First-principles data

With r²SCAN+D3(BJ)-ATM, we obtain for Rh₂ZnSn₄(101̄1) surface (space group R3̄m, No. 166) (film 3.7 angstroms in thickness) a D(E) averaged from about 0.2 eV below to about 0.2 eV above EF of 0.624 states/eV per atom.
With DFT-PBEsol, we obtain for the (100) surface of WMo2Co2 (space group I4mm) (10.8 Å film) a D(E) averaged from about 0.2 eV below to about 0.2 eV above EF of 1.099 states/eV per atom, a spin polarisation near the Fermi level of -20.00 % and a maximum local spin moment of 0.924 μB.